[DFT-r2SCAN] Pd2InGa (space group P63/mmc), (11-20) surface plane: work function = 4.51 eV
[DFT-r2SCAN] Hf2NbIn (space group Cmcm), (221) surface plane: work function = 4.26 eV